crystal & space group & case & functional & result \\
\hline
In2Ga2NSb3 & R-3m & - & HSE & calculated band gap 0.00 eV \\
Sc2PSe & Pmmn & +0.75% biaxial strain in the (001) plane & HSE12 & volume 19.6 Å³/atom \\